- silicon carbide (space group P63mc, #186), recoiling C atom, 4H phase, 192-atom simulation cell at 0 K, primary knock-on atom at one of the nonequivalent lattice sites with 4 silicon neighbours, launched roughly 3° from [0001] and 68° from head-on with a bonded atom, its line of flight missing the silicon atom 3.1 Å ahead by 0.2 Å: r²SCAN molecular dynamics peak displacement of the struck atom (11.9 eV recoil) 1.54 Å, peak displacement of the struck atom (14.3 eV recoil) 1.66 Å, peak displacement of the struck atom (17.2 eV recoil) 1.78 Å, peak displacement of the struck atom (20.6 eV recoil) 1.88 Å, peak displacement of the struck atom (24.8 eV recoil) 1.96 Å, peak displacement of the struck atom (29.7 eV recoil) 2.03 Å
- aluminum arsenide (space group F-43m, #216), recoiling Al atom, 4 As nearest neighbours, 144-atom supercell at 0 K, initial velocity ~3° from [100] and 53° from the vector to one of those neighbours, aimed to miss the As atom 4.3 Å ahead by 1.8 Å: r²SCAN molecular dynamics peak displacement of the struck atom (20.6 eV recoil) 4.86 Å, peak displacement of the struck atom (22.6 eV recoil) 5.76 Å, peak displacement of the struck atom (24.8 eV recoil) 5.83 Å